Q: What does DFT (PBEsol) give for CuNiTe (space group F-43m) (remark: without LO-TO splitting)?
A: The top zone-centre optical mode is 226 cm⁻¹.

Q: What does MACE-MPA-0 (machine-learned potential) give for AsGa2In2Sb3 (space group P3m1) (remark: without LO-TO splitting)?
A: The top zone-centre optical mode is 210 cm⁻¹.

Q: What does DFT (PBEsol) give for AuCu2Sn3 (space group R-3) (remark: without LO-TO splitting)?
A: The top zone-centre optical mode is 217 cm⁻¹.

Q: What does DFT (PBEsol) give for Cu2Hf3Rh (space group P4/mmm) (remark: without LO-TO splitting)?
A: The top zone-centre optical mode is 153 cm⁻¹.